DFT results

HfMoSi (Pnma), neutral Mo vacancy, 24-atom cell, from the pure elements
functional: DFT-r2SCAN
defect formation energy: 2.55 eV

K2MoO2S2 (C2/c, no. 15)
functional: DFT-HSE06
shortest interatomic contact: 1.733 Å

Ag2SrTe2 (I4/mmm, no. 139), neutral tellurium vacancy (VTe), 25-atom cell, from the pure elements
functional: optB88-vdW
remark: doubtful: it includes the strain energy of another functional's geometry
defect formation energy: 1.57 eV

HfFeRhAl, (110) film, about 9 Å thick, with Tl for the outermost Al
functional: MS-B86bl
density of states within about 0.2 eV of the Fermi energy: 0.385 states/eV per atom
degree of spin polarisation around EF: -24.63 %
maximum spin magnetic moment on a single atom: 1.937 μB

Au2Yb (I4/mmm, no. 139)
functional: DFT-PBEsol
density of states within about 0.2 eV of the Fermi energy: 5.060 states/eV per atom
average electron speed at the Fermi level: 0.572 10⁵ m/s

CuMg4Pt (I422, no. 97), (100) slab, 12.8 Å film
functional: optB88-vdW
remark: doubtful: it includes the strain energy of another functional's geometry
surface energy per unit area: 1.15 J m⁻²

ScAu5 (C2/m), (010) surface, 4.1 Å film
functional: MS1
density of states within about 0.2 eV of the Fermi energy: 0.490 states/eV per atom

CoPt2W (I4/mmm, no. 139), (100) slab, 5.7 Å film
functional: DFT-r2SCAN
remark: doubtful
density of states within about 0.2 eV of the Fermi energy: 0.524 states/eV per atom
degree of spin polarisation around EF: -14.89 %